{"formula": "amorphous In-Ga mixed oxide with a molar In-to-Ga ratio of 1:2", "case": "O atom (bonded to 3 Ga; 3.87 Å from the defect) at interstitial H (charge +1; as a hydroxyl; nearest metals Ga at 2.3 Å, Ga at 2.4 Å, In at 2.8 Å, Ga at 3.0 Å and Ga at 3.0 Å)", "xc": "DFT (r2SCAN)", "remark": "not checked against measurements; a learned potential made the glass; without the cell's charged background, about 0.2 eV higher per unit of positive charge; with the core hole its sign may differ", "initial-state O 1s binding-energy shift (relative to its element's mean in the defect-free film) [eV]": 0.56, "initial-state O 1s binding-energy shift (relative to the same atom without the defect) [eV]": 0.34}
{"formula": "monoclinic ZrO2", "sg": "P21/c", "case": "Si on Zr's site next to Sr on Zr's site, charge -1, spin 1/2, about C1 symmetry, nucleus: Sr with 8 O at 2.27 to 3.05 Å, part of the defect, 4.59 Å from the atom with the most spin", "xc": "r2SCAN on HSE06 geometries", "remark": "this charge is never the stable one", "quadrupole coupling eQVzz/h of ⁸⁷Sr [MHz]": 94.3, "net spin on the atom (in its Voronoi cell) [electrons]": 0.007}
{"formula": "reaction Ni(CH3CH(CH3)NCHCHNC(CH3)CH3)(iPr-dad)* → Ni(iPr-dad)* + CH3CH(CH3)NCHCHNC(CH3)CH3* on Ni/Si-terminated NiSi(010) (axes b < a < c)", "case": "iPr-dad: 1,4-diisopropyl-1,4-diazabutadiene", "xc": "rev-vdW-DF2", "remark": "this method puts whole depositions too far uphill; the surface itself rearranges", "reaction energy (each species adsorbed separately) [eV]": -1.93}
{"formula": "a shorted capacitor of tetragonal (P4mm) KNbO3 (001) between SrO-ended SrNbO3(001) electrodes", "case": "17 cation planes thick, ending in NbO2, cubic perovskite SrNbO3 strained to fit the film, started as one domain", "xc": "r2SCAN+rVV10", "remark": "not checked against measurements", "lower principal strain of the electrode to fit the film (positive if tensile) [%]": -1.4, "higher principal strain of the electrode to fit the film (positive if tensile) [%]": -1.4}
{"formula": "freestanding (0001)-oriented film of wurtzite ZnO (P63mc, 6 cation layers thick)", "case": "2×2 surface unit cell, area 36 Å², 3 F⁻ added to the positively charged face and an equal number of H⁺ to the negatively charged face", "xc": "r2SCAN+rVV10", "remark": "not checked against measurements; unsure, as the film's gap is nearly or fully closed in r2SCAN+rVV10; includes the effect of the field from its faces' net charge", "excess energy per surface area (mean of both faces, relative to the crystal and free HF at 0 K) [J/m²]": 0.697, "energy relative to the bulk wurtzite (P63mc) phase and free HF at 0 K [meV per cation]": 131.1}
{"formula": "Ta2AlC", "sg": "P63/mmc", "case": "Pd on Ta's site", "xc": "PBEsol on r2SCAN geometries", "remark": "not checked against measurements", "solution energy (against bulk Pd and bulk Ta) [eV]": 1.97}
{"formula": "SiO2/strained-Si0.75Ge0.25(110) (in-plane lattice constant of Si)", "case": "O atom (bonded to 2 Si at 1.64 Å with an angle of 123°; 2.7 Å from the defect's centre; 3.6 Å into the amorphous SiO2 from the interface) at a Si dangling bond (backed by three O) with added OH (charge 0; 4.5 Å into the amorphous SiO2 from the interface) in a stack", "xc": "HSE06 ΔSCF", "remark": "atoms' shifts narrowly missed their lab check; one small model of the interface", "core-level O 1s binding-energy shift (relative to the mean line inside the amorphous SiO2 without the defect) [eV]": 0.13}
{"formula": "amorphous indium gallium zinc oxide with an atomic ratio of In:Ga:Zn = 4:1:1", "case": "O atom (bonded to 4 In; 3.10 Å from the defect) at an O vacancy holding one H (charge -1; as H on metal; the missing O was bonded to 4 In; nearest metals In at 1.9 Å, In at 1.9 Å, In at 2.2 Å, In at 2.7 Å and In at 3.9 Å)", "xc": "DFT (r2SCAN)", "remark": "not checked against measurements; a learned potential made the glass; it may ionize in a larger cell; metals trap two of the electrons, and in HSE06 such forms are almost never as stable as charge +1; without the cell's charged background, about 0.2 eV higher per unit of positive charge; with the core hole its sign may differ", "initial-state O 1s binding-energy shift (relative to its element's mean in the defect-free film) [eV]": 0.12, "initial-state O 1s binding-energy shift (relative to the same atom without the defect) [eV]": 0.06}
{"formula": "amorphous Ga-Zn mixed oxide with a molar Ga-to-Zn ratio of 1:5", "case": "O atom (bonded to 4 Zn at 1.93 to 2.01 Å), melt-quench model no. 7, without defects", "xc": "r2SCAN with semicore states", "remark": "such values missed their lab check; a learned potential made the glass", "quadrupole coupling C_Q of ¹⁷O [MHz]": -2.83}
{"formula": "ferroelectric LiNbO3", "sg": "R3c", "case": "Mn on Nb's site, in the growth that favours it most, with chemical potentials relative to the elements of -4.14 eV for Mn and -7.55 eV for Nb", "xc": "r2SCAN with HSE06 band edges", "remark": "not checked against measurements", "formation energy with Fermi level in mid gap [eV]": 1.35}
{"formula": "pristine Al(111)", "case": "F atom (bonded to 2 Al of the surface) of reacted NF3 (split into N (on Al) and 3 × F (on Al)), adsorbed at an areal density of 0.91/nm²", "xc": "r2SCAN on r2SCAN+rVV10 geometries", "remark": "other products may be lower", "Bader charge of F (ground state) [e]": -0.95, "Bader charge of F (with the core hole, counting its charge) [e]": -0.16, "adsorbate's gain of Bader electrons with the core hole (which overstates the charge transfer)": 0.25}
{"formula": "gaseous AuMe3", "case": "name: trimethylgold", "xc": "binary-encounter-Bethe (BEB) theory on G0W0 levels//ωB97X-D3(BJ)", "remark": "not checked against measurements", "total electron-impact ionization cross section at 70 eV [Å²]": 17.0, "total electron-impact ionization cross section at 100 eV [Å²]": 16.5, "total electron-impact ionization cross section at 200 eV [Å²]": 13.1, "total electron-impact ionization cross section at 500 eV [Å²]": 7.71, "total electron-impact ionization cross section at 1000 eV [Å²]": 4.68}
{"formula": "gaseous EtOH", "case": "name: ethanol", "xc": "G0W0@ωB97X-D3(BJ)//ωB97X-D3(BJ)", "binding energy of occupied level 7 (counted from the highest, with levels of like energy grouped) [eV]": 17.9}
{"formula": "α-Al2O3", "sg": "R-3c", "case": "Ga on Al's site next to interstitial H, charge 0, spin 1/2, about C3 symmetry, nucleus: Al with 6 O at 1.85 to 1.99 Å, 2.79 Å from the atom with the most spin, mean of 6 alike", "xc": "DD-PBE0 on HSE06 geometries", "remark": "this charge is never the stable one", "quadrupole coupling eQVzz/h of ²⁷Al [MHz]": 1.93, "net spin on the atom (in its Voronoi cell) [electrons]": -0.001}
{"formula": "H2 adsorbed on Si-terminated PtSi(011) (axes b < a < c) precovered with 15.8 Si per nm²", "case": "1.58 nm² cell", "xc": "rev-vdW-DF2", "remark": "the search may have missed a lower arrangement of the layer", "net Bader charge on the adsorbate [e]": -0.01, "work function change on adsorption [eV]": -0.01, "highest harmonic wavenumber of the adsorbate [cm-1]": 4258}
{"formula": "LiNbO3-type LiTaO3", "case": "Cl interstitial", "xc": "hybrid DFT (HSE06)", "remark": "a lower state may be missing; the guest may have taken a host atom's site; a further charge may be stable; this method missed its lab check", "highest stable charge [e]": 5}
{"formula": "aminated (001) surface of monoclinic HfO2 with 3.8 bridging NH2 and 3.8 bridging OH groups per nm²", "case": "C atom (bonded to 3 H and N; one of 8 alike) of intact adsorbed Hf(NMe2)4, adsorbed at an areal density of 0.95/nm²", "xc": "HSE06 ΔSCF on r2SCAN+rVV10 geometries", "remark": "its lab check passed, but had no case like this; the surface is metastable, as it has a lower form; at best metastable, as a reacted form is lower", "core-level C 1s binding energy (from the vacuum level of the adsorbate-free surface, calibrated to one measured line) [eV]": 289.48}
{"formula": "the reaction MoO2* → MoO* + O* on Mo(110) precovered with 7.1 C per nm²", "case": "1.12 nm² cell", "xc": "rev-vdW-DF2", "remark": "this method missed its lab check on clean surfaces' barriers; the surface itself rearranges; the layer rearranges into a higher form than its reference, and a lower one may exist; the layer rearranges into a lower form than its reference; the layer has a lower arrangement that the search missed; the search may have missed a lower arrangement of the layer; may include a further rebuilding of the surface", "reverse activation barrier from the separately adsorbed products [eV]": 2.25}
{"formula": "the transition state of the gas-phase ligand exchange RhF6 + Ga(CH3)3 → Rh(CH3)F5 + Ga(CH3)2F", "case": "quartet path, step 1 of 2", "xc": "ωB97X-D3(BJ)", "magnitude of the imaginary frequency [cm-1]": 84, "F-Ga distance (additional bond between the two reactants) [Å]": 2.11, "F-Ga Mayer bond order (additional bond between the two reactants)": 0.26, "total Hirshfeld charge on the first reactant's atoms [e]": -0.36, "net spin population on the first reactant's atoms": 2.01}
{"formula": "layer of atomic H on the ferromagnetic Co(0001) surface", "case": "10.5 H/nm²", "xc": "r2SCAN+rVV10 on rescaled rev-vdW-DF2 geometries", "remark": "the same calculation in rev-vdW-DF2 missed its lab check on pure metals", "mean adsorption energy per H atom (H taken from gaseous ½ H2, negative if exothermic) [eV]": -0.55}
{"formula": "RuSi", "sg": "Pm-3m", "case": "neutral Ru vacancy, rich limits set by the pure elements or spontaneous vacancies, ignoring other compounds", "xc": "PBEsol on r2SCAN geometries", "remark": "not checked against measurements", "formation energy (Ru-rich) [eV]": 1.52, "formation energy (Si-rich) [eV]": 0.60}
{"formula": "Si–O scission in Si(OH)3-OH by H3PO4(aq)", "case": "4 extra explicit H2O, [etchant] = 1 M, associative alternative to the lowest pathway found", "xc": "ωB97M-V/C-PCM//B3LYP-D4", "remark": "this method missed its lab check", "Gibbs energy barrier at 25 °C (largest rise from the reactants or any minimum reached first) [kJ/mol]": 74.0}
{"formula": "Si", "sg": "Fd-3m", "case": "interstitial Na at the perfect screw dislocation, Burgers vector 1/2⟨110⟩, line along ⟨110⟩, core structure: glide set, reconstructed with a double period, one defect per 15.4 Å of line", "xc": "DFT (r2SCAN)", "remark": "this method missed its lab check; the clean core has a lower form, which was corrected for", "binding energy to the dislocation (positive if they attract, charge +1) [eV]": 1.37}
{"formula": "formation of SiBrN(CH3)2* and an adsorbed bromine atom from SiBr2N(CH3)2* on silicon-terminated C49-type TiSi2(021) (Miller indices for a < c < b)", "xc": "r2SCAN+rVV10//rev-vdW-DF2", "remark": "the same calculation in rev-vdW-DF2 missed its lab check", "activation barrier from the adsorbed reactant [eV]": 0.04}
{"formula": "wurtzite AlN", "sg": "P63mc", "case": "Mo on Al's site, charge -1, spin 2, about C1 symmetry, nucleus: Al with 4 N at 1.86 to 1.91 Å, 3.17 Å from the atom with the most spin", "xc": "hybrid DFT (HSE06)", "net spin on the atom (in its Voronoi cell) [electrons]": 0.019, "net s spin on the atom (in its PAW sphere) [electrons]": 0.003, "net p spin on the atom (in its PAW sphere) [electrons]": 0.004, "net d spin on the atom (in its PAW sphere) [electrons]": 0.003}
{"formula": "amorphous indium gallium zinc oxide with an atomic ratio of In:Ga:Zn = 2:1:2", "case": "In atom (neighbours O at 1.99, 2.02, 2.15 and 2.18 Å; nearest metal Zn at 3.09 Å; 1.69 Å from the defect) at an O vacancy (charge +2; the missing O was bonded to 2 In and 1 Zn; nearest metals In at 1.7 Å, In at 2.4 Å, Zn at 2.8 Å, Ga at 3.1 Å and Zn at 3.5 Å)", "xc": "HSE06 on r2SCAN geometries", "remark": "such values missed their lab check, which had only other elements; a learned potential made the glass", "quadrupole coupling C_Q of ¹¹⁵In [MHz]": -474, "field-gradient asymmetry η": 0.49}
{"formula": "reaction AlClF* → AlF* + Cl* on Al-terminated D023-ZrAl3(110)", "xc": "RPBE//rev-vdW-DF2", "activation barrier from the adsorbed reactant [eV]": 0.37}
{"formula": "gaseous NiF(dmamp)", "case": "name: (1-dimethylamino-2-methyl-2-propoxo)fluoronickel", "xc": "G0W0@ωB97X-D3(BJ)//ωB97X-D3(BJ)", "remark": "not checked against measurements", "binding energy of occupied level 31 (counted from the highest, with levels of like energy grouped) [eV]": 15.3, "binding energy of occupied level 32 (counted from the highest, with levels of like energy grouped) [eV]": 15.4, "binding energy of occupied level 33 (counted from the highest, with levels of like energy grouped) [eV]": 15.5, "binding energy of occupied level 34 (counted from the highest, with levels of like energy grouped) [eV]": 15.5, "binding energy of occupied level 35 (counted from the highest, with levels of like energy grouped) [eV]": 16.8, "binding energy of occupied level 36 (counted from the highest, with levels of like energy grouped) [eV]": 16.9}
{"formula": "rearranged form of amorphous SiO2 with F", "case": "one impact of a neutral 25 eV Xe atom, incident along the normal, aimed at a point 0.1 Å from the highest Si atom, on a line that passes 0.89 Å from F 0.8 Å above the top and 0.10 Å from Si 0.4 Å below the top, slab at 0 K, depths below the host's highest atom, negative above it", "xc": "r2SCAN molecular dynamics", "remark": "one trajectory, not a mean; a learned potential made the glass", "depth of the projectile (at 1.3 fs) [Å]": -4.37, "depth of the projectile (at 11.6 fs) [Å]": -3.74, "depth of the projectile (at 22.4 fs) [Å]": -3.09, "depth of the projectile (at 33.6 fs) [Å]": -2.45, "depth of the projectile (at 46.3 fs) [Å]": -1.81, "depth of the projectile (at 62.8 fs) [Å]": -1.16}
{"formula": "an N vacancy with added 2 H near the interface of SiO2 on the polar faces of GaN", "case": "1.3 Å into the GaN from interface 1, the Ga face, (0001), of GaN against SiO2", "xc": "HISS", "remark": "one site in one model; the defect moves or rebonds away from this site; includes a wider rearrangement of the stack; not checked against measurements", "binding energy (positive if bound) relative to 2 free H atoms (charge 0 before and after) [eV]": 4.30, "binding energy (positive if bound) relative to 2 free H atoms (charge -1 before and after) [eV]": 5.04, "binding energy (positive if bound) relative to 2 free H atoms (Fermi level at the CBM of GaN) [eV]": 5.04}
{"formula": "O adsorbed on clean Ir(100), coverage 3.4 nm⁻²", "case": "removal of one surface atom as Ir(g), surface area of 1.18 nm² per cell", "xc": "RPBE//r2SCAN+rVV10", "remark": "not checked against measurements; an upper bound", "removal energy (at the easiest site found, with any ligands taken from the surface) [eV]": 7.25}
{"formula": "TaN", "sg": "P-6m2", "case": "I migration by the interstitial mechanism, at rest I takes a site of N and pushes that atom out, in the slowest direction, along [001]", "xc": "RPBE + harmonic transition-state theory on rescaled r2SCAN geometries and vibrations", "remark": "not checked against measurements; the small cell strains the interstitial, raising its energy; the small cell strains the saddle, raising its energy; one saddle of the network is mostly a move of host atoms, with an assumed prefactor; a lower path may have been missed; most of the impurity would be trapped at vacancies, so a measured diffusivity would be lower", "log10 of the diffusivity in m²/s (100 °C)": -97.1, "log10 of the diffusivity in m²/s (400 °C)": -57.0, "log10 of the diffusivity in m²/s (800 °C)": -38.4, "activation energy of diffusion (Arrhenius slope at 400 °C) [eV]": 6.67, "log10 of the diffusion prefactor D0 in m²/s (400 °C)": -7.1}